Computed values

formula  symmetry  theory  ρλ figure of merit for c-axis transport [10⁻¹⁶ Ω m²]
Ti3Nb2Au  P4/mmm, #123  DFT (r2SCAN)  15.42